formula; symmetry; system; functional; remark; nearest B–V separation [Å]; B offset from the closest perfect-lattice V position (a vacancy) [Å]
V; Im-3m; B bound to a monovacancy, B in 14-fold V coordination; r²SCAN; run without spin, though r2SCAN would give the crystal moments; 2.51; 0.00